DFT results

ZrSc3Au4 in I4mm by rev-vdW-DF2 (remark: doubtful: it includes the strain energy of another functional's geometry) -> mixing energy relative to ZrAu and ScAu in the P4/nmm structure 38.35 meV atom⁻¹
ZrScAu2 in P4mm, No. 99 by HSE (remark: doubtful: the cell and its end members may not have kept one structure) -> mixing energy relative to ZrAu and ScAu in the P4/nmm structure 65.12 meV atom⁻¹